α-cristobalite SiO2(101) surface with 4.9 single silanol groups per nm², surface O atom (bonded to H and Si, and to Hf of the adsorbate; level with the adsorbate-free surface's top heavy atom) beside the adsorbed product of the step Hf-O-H* + AlMe3 → Hf-O-AlMe2* + CH4 (earlier: HfCl4 binds at O-H and loses Cl as HCl, then H2O replaces the grafted group's Cl with OH, releasing HCl (three times)), areal coverage of 0.61 per square nanometer by HSE06 ΔSCF on r2SCAN+rVV10 geometries (remark: its lab check passed, but had no case like this; the product may have lower forms) => O 1s XPS binding energy referred to the vacuum level of the surface before adsorption and calibrated to a single measured peak 540.01 eV, O 1s CLS relative to the substrate component 2.05 eV